two-step thermal ALD of Rh on Rh(111) (first CpRh(CH2=CHCH=CH2), then CH3CH(CH3)OH), doses: 10 Pa for 2 s then 100 Pa for 10 s, with 5 s purges
functional: a mean-field microkinetic model on rev-vdW-DF2 (worse than guessing on published processes)
remark: this model missed its lab check; the precursor already loosens a ligand as it lands; the model has no sink for the precursor's carbon, so any that stays limits growth; no growth of Rh, with solid C favoured; that may be false, as this functional puts deposition too far uphill
net Rh growth per cycle (100 °C): 0.00 atoms/nm²
net Rh growth per cycle (200 °C): 0.00 atoms/nm²
net Rh growth per cycle (300 °C): 0.00 atoms/nm²